Computed values

We ran r²SCAN+rVV10 on the etch step (*O)SiF3 + Cl(g) → *O• + SiClF3(g) (Cl• breaking the last Si-O back bond, from the Si side; once the site has reacted with 2 HF) on amorphous SiO2 with 4.1 F/nm² (four-coordinate silicon site, initial bond distances 1.56, 1.57 and 1.57 Å to fluorine and 1.60 Å to oxygen, 1.45 nm² cell) (remark: one patch of a glass that a learned potential made; one site of one small amorphous model; the surface is metastable, as it has a lower form) and found that its q_Bader(O, reacting atom) at the TS is -1.00 e, its q_Bader(Si, reacting atom) at the TS is 3.33 e and its q_Bader(Cl, reacting atom) at the TS is -0.73 e.
We ran r²SCAN+rVV10 on the etch step *Ge + *OH + HBr(g) → *Ge-Br + H2O(g) (HBr turning OH into H2O; once the site has reacted with 1 HBr) on bare rutile GeO2(110) (1.07 nm² cell) (remark: sensitive to the slab's thickness; charges from the smooth valence density) and found that its QTAIM charge of the reacting O atom in the transition state is -1.28 e, its QTAIM charge of the reacting Br atom in the transition state is -0.32 e and its QTAIM charge of the reacting H atom in the transition state is 0.41 e.
When the reaction AlMe2* → AlMe* + Me* (further dissociation; following AlMe3 → AlMe2* + Me*; the grafted Al is bonded to two O of the surface) on bare anatase TiO2 (101) slab (in-plane supercell area 1.16 nm²) is calculated with r²SCAN+rVV10, the Bader charge of reacting O (TS) is -1.41 e, the Bader charge of reacting Ti (TS) is 2.26 e, the Bader charge of reacting Al (TS) is 2.50 e and the Bader charge of reacting C (TS) is -0.49 e.
We ran r²SCAN+rVV10 on the reaction O-H* + (O)2Ta(NMe2)3* → (O)3Ta(NMe2)2* + HNMe2 (later ligand exchange; following O-H* + Ta(NMe2)5 → O-Ta(NMe2)4* + HNMe2 and then O-H* + O-Ta(NMe2)4* → (O)2Ta(NMe2)3* + HNMe2; the grafted Ta is bonded to two O and one OH of the surface) on hydroxylated α-Al2O3 (0001) with a bridging OH density of 15.3 nm⁻² (A_cell = 1.37 nm²) (remark: charges from the smooth valence density) and found that its Bader partial charge q of the O reaction center in the transition state is -1.54 e, its Bader partial charge q of the H reaction center in the transition state is 0.57 e, its Bader partial charge q of the Ta reaction center in the transition state is 2.76 e and its Bader partial charge q of the N reaction center in the transition state is -1.26 e.